DFT results

Calculations on MnP-type PtGe (Pnma) with anisotropic Eliashberg theory in r²SCAN yield a Tc within anisotropic Migdal-Eliashberg theory at the r2SCAN level of 0.1 K. Measurements on PtGe (Pnma) find a superconducting temperature of 0.4 K (B31).
Calculations on lanthanum gallium germanide (La4Ga3Ge) (Pmm2) with DFT (r2SCAN) yield a D_calc of 6.24 g/cc, a decomposition energy (negative if stable) of 15 meV per atom, a cohesion energy of 4.29 eV atom⁻¹ and a DOS at the Fermi level of 0.62 per eV per atom.
Calculations on tantalum nitride (Ta4N5) (I4/m) with DFT (PBEsol) yield a shear modulus of elasticity of 186 GPa and a Young's modulus of elasticity of 467 GPa.
With DFT (r2SCAN), we obtain for SrPd2Cd9 (I41/amd) a D_calc of 8.42 g/cc, a decomposition energy (negative if stable) of -8 meV per atom, a cohesion energy of 1.95 eV atom⁻¹ and a DOS at the Fermi level of 0.52 per eV per atom.
Calculations on intermetallic Li2Ga7 (Cm) with DFT (r2SCAN) yield a B0 of 54 GPa.
With DFT (r2SCAN), we obtain for W4Mo3 (I4/mmm) a D_calc of 15.39 g/cc, a decomposition energy (negative if stable) of 6 meV per atom, a cohesion energy of 6.97 eV atom⁻¹ and a DOS at the Fermi level of 0.48 per eV per atom.
With r²SCANh, we obtain for zinc zirconium oxide (Zn2Zr3O8) (P63mc) a high-frequency dielectric constant ε∞ of 4.08, a frequency of the lowest-lying optic mode at the zone centre of 51 1/cm and a maximum zone-center phonon frequency with LO-TO splitting of 701 1/cm.
With AMSET (on r²SCAN's bands), we obtain for TeSO5 (P-1) (wavelength: 248, thickness: 2000, diameter: 80, bias: 5, gap: HSE06, bands: semilocal, shift: 0.38) (remark: with an input set by hand) an electron drift mobility in the photodiode of 0.8 cm² V⁻¹ s⁻¹ and a hole mobility in the photodiode of 0.9 cm² V⁻¹ s⁻¹.
Calculations on AlGeO3 (P-31m) with Boltzmann equation in r²SCAN yield an off-diagonal fraction κOD/κL at 300 K (BTE, r2SCAN) of 1.26 %, a κL,max/κL,min at 300 K (r2SCAN, BTE) of 1.52, a worst-direction phonon thermal conductivity kph at 300 K (Boltzmann transport, r2SCAN) of 33.20 W/mK, a mean fractional phonon linewidth at T = 300 K from r²SCAN Boltzmann transport calculations of 0.59 %, a mean κ_lat at T = 300 K obtained by solving the phonon Boltzmann equation with r2SCAN force constants of 44.81 W/mK and an average lattice thermal conductivity at 300 K for a grain size of 20 nm (r2SCAN) of 7.9 W/mK.
Calculations on barium silver oxide (Ba4Ag2O7) (P21/c) with r²SCAN+U yield a lattice thermal conductivity along the a axis at 300 K from the Boltzmann transport equation with r2SCAN+U of 1.98 W/mK, a b-axis κL at 300 K from the phonon BTE with r2SCAN+U of 1.51 W/mK, a κph ∥ c (300 K, BTE, r2SCAN with Hubbard U) of 1.55 W/mK, a maximum directional κL at 300 K from the r2SCAN+U phonon Boltzmann transport equation of 2.05 W/mK, a r2SCAN+U BTE phonon MFP at 50% thermal conductivity accumulation at 300 K of 22.5 nm and a κl,avg (300 K, isotopically pure, BTE, r²SCAN+U) of 1.71 W/mK.
Calculations on gadolinium mercury oxide (Gd2HgO4) (P-3m1) (temperature: 300) with hybrid DFT (HSE06) (remark: without scattering by spins) yield a κph at 300 K along the most thermally conductive direction, from the BTE at the HSE06 level of 5.76 W/mK, a mean lattice contribution to the thermal conductivity at 300 K with all elements monoisotopic (Boltzmann equation, HSE06) of 5.67 W/mK, a phonon thermal conductivity along a at 300 K from the BTE with HSE06 force constants of 5.57 W/mK, a b-axis lattice thermal conductivity at 300 K (HSE06, phonon BTE) of 5.57 W/mK and a BTE-predicted c-direction phonon thermal conductivity κph at 300 K in HSE06 of 5.76 W/mK.
Calculations on Cd5Te4Se (P3m1) with r²SCAN+rVV10 yield an E_f of -0.55 eV atom⁻¹.